Relaxed structures from a DFT study of interstitial O near the interface of Hf0.5Zr0.5O2/SiO2 on Si(001)

They can include metastable forms and reference structures, such as a clean host or a free molecule. Learned potentials proposed many of the starting structures, and made any amorphous part.

A periodic cell (H8Hf34O261Si244Zr32, charge -2), relaxed in HSE06:
579
Lattice="10.8885 10.8885 0 -10.8885 10.8885 0 1.0861 -0.355 38.0228" pbc="T T T"
O -2.582 8.121 0.229
O -8.051 13.619 0.193
O 2.843 13.618 0.183
O -2.586 19.011 0.233
Si -1.428 9.262 0.259
Si -6.864 14.733 0.302
Si 4.025 14.737 0.295
Si -1.431 20.152 0.261
Si 1.583 1.724 0.439
Si 2.002 7.052 0.37
Si 1.589 12.611 0.427
Si 1.997 17.939 0.372
Si -3.691 6.97 0.501
Si -6.797 9.396 0.451
Si 4.096 9.399 0.454
Si -3.696 17.861 0.503
Si -1.721 3.577 0.64
Si -3.394 12.678 0.583
Si 7.498 12.685 0.586
Si -1.727 14.462 0.632
Si 0.234 8.144 1.552
Si 2.815 10.948 1.649
Si 0.232 19.032 1.554
Si 3.013 5.462 1.728
Si -8.075 10.945 1.652
Si -2.414 10.901 1.721
Si 8.473 10.905 1.726
Si -5.228 13.663 1.677
Si 5.661 13.67 1.676
Si 3.013 16.35 1.725
Si -2.593 5.389 1.824
Si -5.265 8.19 1.758
Si 5.623 8.191 1.764
Si -2.595 16.275 1.817
Si 0.087 2.76 1.878
Si 0.088 13.648 1.861
Si -1.117 6.803 3.014
Si -9.384 9.534 3.018
Si 1.506 9.536 3.014
Si -6.633 12.273 3.004
Si 4.254 12.277 3.002
Si -1.12 17.687 3.01
Si 1.543 4.166 3.086
Si -6.568 6.806 3.139
Si 4.319 6.806 3.143
Si -3.869 9.575 3.058
Si 7.018 9.577 3.062
Si 1.54 15.051 3.075
Si -1.13 1.298 3.217
Si -3.986 4.114 3.179
Si -1.124 12.185 3.201
Si -3.984 14.999 3.174
Si 2.91 2.748 4.401
Si -7.998 8.194 4.405
Si -2.503 8.174 4.39
Si 2.888 8.199 4.405
Si -5.274 10.919 4.403
Si 5.61 10.922 4.404
Si 2.903 13.639 4.396
Si -2.503 19.058 4.388
Si -2.567 2.717 4.466
Si 0.193 5.498 4.462
Si -10.655 10.839 4.518
Si 0.232 10.843 4.51
Si -2.559 13.601 4.451
Si 0.192 16.38 4.454
Si -5.272 5.476 4.556
Si 5.62 5.472 4.553
Si 1.583 1.38 5.809
Si -1.182 4.109 5.8
Si 4.23 4.092 5.828
Si -3.86 6.849 5.824
Si 7.032 6.843 5.821
Si 1.541 6.861 5.806
Si -1.179 9.513 5.817
Si 9.709 9.502 5.819
Si -6.626 9.552 5.781
Si 4.256 9.557 5.783
Si -3.927 12.261 5.8
Si 1.575 12.273 5.804
Si 6.946 12.263 5.81
Si -1.181 14.987 5.79
Si 4.218 14.985 5.824
Si 1.541 17.738 5.799
Si -2.551 10.9 7.143
Si 8.333 10.894 7.136
Si 0.189 2.741 7.155
Si -2.528 5.47 7.193
Si 2.885 5.486 7.157
Si -5.254 8.205 7.166
Si 0.177 8.181 7.193
Si 5.633 8.202 7.155
Si -7.958 10.916 7.185
Si 2.916 10.923 7.183
Si -5.269 13.629 7.164
Si 0.181 13.626 7.157
Si 5.59 13.632 7.17
Si -2.522 16.344 7.184
Si 2.875 16.369 7.166
Si 0.178 19.048 7.189
Si -1.203 1.375 8.493
Si -3.93 4.098 8.518
Si 1.533 4.135 8.514
Si -6.628 6.823 8.515
Si 4.266 6.826 8.514
Si -9.347 9.537 8.517
Si -3.891 9.567 8.535
Si 1.532 9.561 8.533
Si 6.99 9.56 8.525
Si -6.592 12.281 8.549
Si -1.208 12.271 8.511
Si -3.912 14.985 8.53
Si 1.517 15.016 8.525
Si -1.184 6.842 8.569
Si 4.252 12.293 8.562
Si -1.176 17.698 8.566
Si 11.026 10.879 9.844
Si 2.937 2.805 9.856
Si 0.172 5.469 9.902
Si 5.622 5.466 9.89
Si -7.973 8.191 9.887
Si -2.557 8.213 9.934
Si 2.92 8.204 9.875
Si 8.331 8.184 9.898
Si -5.214 10.936 9.913
Si 0.126 10.899 9.879
Si 5.65 10.938 9.882
Si -2.568 13.618 9.905
Si 8.31 13.609 9.869
Si 2.877 13.685 9.902
Si 0.164 16.331 9.935
Si 5.607 16.346 9.89
Si 1.54 1.395 11.073
Si -1.247 4.109 11.202
Si -3.94 6.826 11.25
Si 1.542 6.856 11.23
Si -6.565 9.549 11.218
Si 4.312 9.569 11.213
Si 1.46 12.31 11.175
Si 4.291 4.128 11.304
Si 6.957 6.835 11.257
Si 9.668 9.549 11.278
Si -1.229 9.596 11.334
Si -3.889 12.28 11.349
Si 6.985 12.262 11.303
Si -1.247 14.986 11.279
Si 4.268 15.01 11.305
Si 1.546 17.717 11.251
Si 0.144 2.678 12.41
Si -7.948 10.998 12.414
Si 2.911 10.994 12.427
Si -2.593 5.467 12.606
Si 2.922 5.55 12.608
Si 0.182 8.206 12.606
Si 5.653 8.23 12.64
Si 0.064 13.561 12.606
Si -2.603 16.372 12.645
Si 0.173 19.073 12.601
Si -5.248 8.193 12.657
Si 8.285 10.854 12.708
Si 5.635 13.631 12.68
Si -5.235 13.659 12.721
Si 2.915 16.411 12.651
Si -2.585 10.927 12.81
Si 1.483 4.07 13.693
Si -9.25 9.616 13.736
Si 1.589 9.666 13.784
Si 1.494 14.953 13.801
Si -1.197 6.839 13.941
Si 4.237 12.21 13.94
Si 9.764 12.222 13.884
Si 4.194 6.993 14.015
Si -6.648 12.228 13.954
Si -1.193 17.725 13.979
Si 6.97 15.006 14.064
Si -3.947 15.075 14.133
Si 4.216 17.821 14.076
Si -3.936 9.502 14.169
Si 6.979 9.49 14.198
Si -1.262 12.316 14.214
Si 0.52 0.196 15.136
Si 2.564 2.547 15.059
Si -0.002 5.192 15.071
Si 2.624 13.421 15.132
Si -2.181 2.94 15.18
Si -7.649 8.795 15.223
Si 3.217 8.809 15.223
Si 5.055 10.417 15.249
Si 0.504 11.128 15.249
Si 0.035 16.133 15.156
Si -5.064 5.785 15.346
Si 5.738 5.861 15.342
Si -5.839 10.422 15.253
Si 8.214 7.84 15.547
Si -2.683 7.883 15.471
O 1.516 1.408 15.569
O -1.106 4.095 15.641
Si -2.315 14.056 15.551
O 1.546 12.315 15.659
O -3.845 6.784 15.751
O 6.988 6.805 15.815
O -1.063 15.079 15.79
H 0.787 5.815 16.154
H 0.873 16.809 16.166
O 2.902 3.389 16.393
O 8.26 12.972 16.499
O 3.158 14.18 16.459
O 0.273 21.162 16.533
O 0.31 10.263 16.623
H 5.324 10.858 16.646
O 4.881 5.578 16.679
O 2.451 8.628 16.684
H -5.557 10.844 16.653
O 2.447 19.569 16.675
O 5.13 16.35 16.782
O -2.024 8.167 16.95
O -2.94 13.731 17.011
O -1.972 18.928 17.02
Si 1.273 20.331 17.529
Si 1.275 9.343 17.571
O 6.476 14.355 17.669
O -5.4 14.235 17.817
Si 2.333 3.489 17.908
O 0.763 3.89 17.909
O -1.004 5.94 17.934
Si 7.818 13.515 17.962
Si 2.759 14.27 18.031
O -0.647 16.846 18.028
Si 4.825 4.812 18.108
Si 5.439 15.496 18.113
Si -1.165 7.534 18.191
O 0.298 8.226 18.215
O 1.428 15.154 18.216
Si -3.915 13.809 18.331
Si -1.031 18.398 18.262
O 0.332 19.27 18.28
O -1.83 3.497 18.528
O 2.615 2.074 18.611
Si -0.566 4.519 18.597
O 3.27 4.629 18.558
O -8.874 10.398 18.594
O 2.664 12.772 18.593
O 2.006 10.223 18.707
O 4.04 14.981 18.718
O -3.943 12.323 18.948
O 7.37 12.341 18.944
Si 0.131 15.761 19.001
O 5.586 5.649 19.236
O -4.713 5.447 19.275
Si 2.083 11.614 19.55
Si -8.809 11.741 19.503
O -3.56 14.867 19.467
O -1.924 7.747 19.627
O -0.84 14.621 19.584
O -1.794 18.556 19.704
O 0.566 1.279 19.902
O 0.582 12.063 19.918
O -4.233 10.013 20.026
O 6.725 10.006 19.984
O -0.219 4.781 20.14
Si 7.524 11.399 20.249
Si -3.494 11.463 20.233
O -1.863 11.353 20.266
O 9.133 11.196 20.411
O 0.428 16.52 20.39
Si -4.357 15.928 20.528
Si -4.437 5.173 20.846
O -7.92 11.52 20.823
O 2.973 11.46 20.877
Si -0.576 11.976 21.011
Si -0.498 1.049 21.065
O -3.015 4.54 21.219
Si -1.662 7.998 21.217
O 6.376 6.624 21.274
Hf 6.078 8.663 21.277
Si -1.542 18.85 21.292
Hf -4.864 8.78 21.384
O -5.487 15.024 21.397
O -4.483 6.664 21.493
O -0.441 8.925 21.473
O 5.322 15.063 21.457
Zr -0.909 15.427 21.477
O -2.95 15.807 21.535
O 7.075 12.084 21.629
O -0.447 19.929 21.553
O 3.328 5.742 21.691
O -3.858 12.07 21.675
O 3.298 16.653 21.715
Zr -1.091 4.493 21.835
O -0.828 2.443 21.893
O -6.728 8.234 21.889
O 4.184 8.237 21.936
O -0.8 13.339 21.916
O 7.937 8.452 22.03
O -1.508 6.605 22.089
O -2.972 8.572 22.08
O 2.966 3.153 22.157
Si 4.031 4.364 22.178
O 1.596 7.679 22.158
O 2.912 14.036 22.18
Si 3.936 15.262 22.228
O 1.588 18.609 22.212
O -0.047 11.13 22.315
O -1.266 17.533 22.256
O 0.151 0.321 22.359
Si 3.059 7.162 22.386
Si 3.045 18.08 22.406
O 5.51 10.198 22.58
O -5.475 10.262 22.636
Hf -7.689 11.962 22.735
Hf 3.179 11.919 22.79
Zr 0.713 9.236 23.086
O 0.44 15.606 23.102
Zr -3.269 17.279 23.088
Zr 0.736 20.158 23.136
O 0.465 4.801 23.159
O -8.258 10.017 23.285
O 2.596 9.966 23.268
Zr -3.257 6.628 23.354
Hf 6.612 11.706 23.525
Hf -4.284 11.718 23.58
O -5.973 12.804 23.632
O 4.94 12.802 23.567
O 1.649 1.851 23.706
O 1.595 12.686 23.664
O 3.925 4.58 23.853
O -4.382 5.02 23.873
O 5.905 7.514 23.942
Hf -0.454 12.459 23.895
O 3.889 15.474 23.884
O -4.404 15.8 23.893
Hf -0.406 1.58 23.964
O -1.979 4.866 23.967
O -4.985 7.607 24.043
O -2.477 12.796 24.033
O 8.447 12.849 24.012
O 3.361 7.176 24.063
Zr 4.516 9.122 24.066
O -1.98 15.671 24.06
O 3.375 18.104 24.079
Hf 1.937 3.844 24.175
Zr -6.445 9.214 24.191
Hf 1.861 14.704 24.167
Zr -0.459 16.944 24.577
O 0.607 7.831 24.662
O -2.215 18.239 24.708
O 0.596 18.79 24.695
Zr -0.414 6.02 24.77
O -2.141 7.434 24.828
O -0.202 10.652 24.758
O 10.697 10.676 24.784
O -4.622 10.126 24.947
O 6.237 10.134 24.918
Hf 5.105 5.914 25.007
Zr -3.305 14.484 25.048
Zr 7.539 14.487 25.039
Hf 5.059 16.821 25.021
O 3.701 11.257 25.076
O -7.131 11.182 25.162
O 0.165 3.082 25.28
O 0.167 13.917 25.275
O 1.389 16.39 25.378
O 1.431 5.481 25.471
O 6.601 12.563 25.53
O -4.289 12.534 25.593
Zr 4.56 13.085 25.722
Zr -6.307 13.091 25.773
O 2.741 3.015 25.919
O 2.733 13.897 25.913
Hf 2.197 7.325 26.013
O 3.737 8.773 26.003
O -5.262 14.898 26.03
O 5.62 14.913 25.973
Hf 2.126 18.193 26.028
O -7.18 8.743 26.087
O -4.183 6.294 26.373
O 6.699 6.295 26.375
O 3.796 6.042 26.538
O 8.652 9.74 26.493
O 3.755 16.915 26.541
O -1.061 5.995 26.648
O -2.223 9.749 26.567
O -1.024 16.946 26.553
Hf 8.353 7.541 26.676
Hf -2.559 7.58 26.829
Hf 10.554 10.422 26.816
Hf -0.307 10.456 26.781
Zr -4.006 10.649 26.802
Zr 6.869 10.633 26.762
O 1.497 0.783 26.935
O -2.876 3.742 26.942
O 1.302 9.116 26.89
Zr 3.068 10.467 26.898
O 1.5 11.664 26.923
O 1.307 20.022 26.93
Zr -7.833 10.465 26.97
O -2.87 14.634 26.979
O -0.922 1.462 27.095
O -0.92 12.359 27.118
Hf 0.962 2.72 27.174
Hf 0.957 13.601 27.156
O -6.163 11.809 27.425
O 4.728 11.787 27.364
O -4.323 8.811 27.63
O 6.52 8.846 27.605
Zr -4.375 4.918 27.92
Zr -4.354 15.813 27.924
O -0.88 18.857 28.019
O 1.93 6.878 28.072
O -0.901 7.905 28.094
O 1.851 17.718 28.071
O -0.476 3.911 28.249
O -3.584 12.031 28.243
O 7.291 12.024 28.211
O -0.457 14.821 28.221
O 2.271 3.767 28.366
Hf -1.976 13.411 28.444
Hf 8.896 13.385 28.424
O 2.275 14.636 28.364
Zr 3.391 5.482 28.522
O -5.957 14.571 28.549
O 4.932 14.558 28.51
Zr 3.362 16.355 28.523
O -2.792 17.042 28.538
O -2.838 6.156 28.586
Hf -0.859 16.793 28.677
Hf -0.902 5.859 28.795
O -5.679 6.407 28.892
O 5.232 6.422 28.901
O 2.819 9.688 28.901
O -0.234 10.319 28.901
O 10.637 10.349 28.921
Zr 0.858 8.511 29.009
O -8.09 9.676 28.96
Zr 0.833 19.416 29.027
Zr 5.618 12.756 29.237
Zr -5.257 12.781 29.255
Hf -5.094 8.329 29.445
Hf 5.799 8.35 29.424
O 0.921 12.758 29.445
O 0.942 1.871 29.452
O -3.572 14.341 29.481
O 7.317 14.343 29.457
O -5.467 10.451 29.703
O 5.417 10.489 29.709
O 3.746 12.392 29.945
O -7.126 12.385 29.979
O 0.21 6.936 30.176
O 0.16 17.845 30.16
Hf 2.391 2.972 30.255
O -1.622 12.73 30.331
O 9.266 12.754 30.323
Hf 2.37 13.85 30.256
O 2.914 5.106 30.423
O 7.395 8.221 30.441
O 2.886 15.991 30.422
O -3.493 8.205 30.453
Hf -7.255 10.356 30.588
Hf 3.607 10.358 30.556
Zr 0.007 11.366 30.622
Zr 10.906 11.38 30.646
O -1.314 4.645 30.828
O -1.322 15.486 30.841
O 0.958 9.354 30.934
O -6.435 8.472 30.985
O 4.446 8.49 30.961
O 0.906 20.249 30.959
O -5.014 13.374 31.34
O 5.87 13.383 31.318
Zr 7.939 14.129 31.449
Zr -2.941 14.131 31.465
O 1.988 0.841 31.691
O 1.094 3.689 31.723
O 1.994 11.736 31.671
O 1.093 14.557 31.746
Si -0.272 4.495 32.039
Si -3.141 8.417 32.009
Si 7.731 8.424 32.001
Si -0.28 15.361 32.044
O 3.539 3.389 32.128
O 3.542 14.282 32.117
O -3.778 4.935 32.169
Hf 0.31 7.865 32.184
O -3.783 15.824 32.178
Hf 0.28 18.742 32.186
O 2.432 7.221 32.325
O -1.677 7.867 32.258
O 2.421 18.103 32.33
O -1.703 18.752 32.277
O -3.386 9.962 32.396
O 7.493 9.97 32.391
O -0.969 10.984 32.363
O 9.906 11.013 32.372
Zr 2.548 5.192 32.519
Zr 2.532 16.071 32.522
Si -6.036 13.49 32.598
Si 4.855 13.495 32.586
O 0.376 5.82 32.683
O -3.027 12.606 32.725
O 7.841 12.616 32.717
O 0.368 16.696 32.67
O 6.536 7.609 32.839
O -7.629 9.845 32.784
O 3.256 9.85 32.774
O -4.327 7.601 32.853
O 4.77 5.967 33.031
Hf -6.802 7.954 33.02
Hf 4.099 7.969 33.004
Si -2.437 11.141 33.005
Si 8.433 11.151 33.005
O -6.613 12.026 33.012
O 4.28 12.031 32.999
O 4.78 16.856 33.041
Si -8.112 11.362 33.077
Si 2.779 11.37 33.061
O -1.053 3.597 33.177
Si -4.465 5.955 33.179
Si 6.413 5.959 33.176
O -1.054 14.477 33.198
O -5.451 14.211 33.945
O 5.44 14.213 33.935
O 0.325 8.702 34.001
O 0.313 19.584 34.001
O 1.952 0.773 34.404
O 1.951 11.679 34.383
O 2.469 5.236 34.489
O 2.46 16.121 34.491
O -3.662 5.838 34.599
O -2.598 10.962 34.634
O 8.272 10.969 34.632
O -3.678 16.744 34.6
Si -0.862 3.44 34.824
Si -0.867 14.328 34.841
O 3.458 7.648 34.883
O 3.443 18.531 34.897
O 0.654 2.878 35.199
O 0.652 13.772 35.212
O -1.593 7.453 35.343
O -1.605 18.346 35.349
O -1.225 4.903 35.4
Si -0.102 8.137 35.434
O -2.055 13.391 35.371
O 3.507 13.42 35.443
O 8.835 13.395 35.352
O -1.242 15.793 35.408
Si -0.113 19.024 35.436
Si 1.98 1.935 35.54
O 3.507 2.522 35.451
Si 2.488 6.491 35.504
Si 1.982 12.828 35.532
Si -5.76 13.679 35.464
Si 5.128 13.689 35.456
Si 2.473 17.373 35.511
Si -2.372 6.055 35.566
Si -3.049 12.136 35.644
Si 7.837 12.147 35.643
O -4.659 12.469 35.605
O 6.229 12.481 35.608
Si -2.387 16.948 35.569
O 0.983 7.007 35.822
O 0.967 17.888 35.825
O -0.076 9.214 36.69
O -5.445 14.67 36.727
O 5.44 14.682 36.72
O -0.079 20.102 36.692
O 1.884 1.244 37.008
O 2.911 5.925 36.977
O 1.896 12.124 36.995
O 2.895 16.807 36.983
O -3.004 6.002 37.066
O -3.02 16.899 37.069
O -2.735 11.683 37.157
O 8.161 11.698 37.155
H -0.15 3.65 37.336
H -5.067 9.624 37.268
H 5.83 9.624 37.272
H -0.158 14.539 37.33
O -6.799 7.917 38.001
O 4.093 7.921 38.004
